compound & functional & result \\
\hline
magnetite (iron(II,III) oxide) & r2SCAN0 & theoretical band gap 2.03 eV \\
ω-tungsten diboride & HSEsol & formation energy -0.37 eV/atom \\